According to r2SCAN with HSE06 band edges, Ir3Fe on amorphous ZrO2 (remark: a learned potential made the glass; doubtful) has a hole barrier of 3.17 eV. According to r2SCAN with HSE06 band edges, PbPt/a-SiO2 (remark: a learned potential made the glass; doubtful) has a hole barrier of 5.397 eV.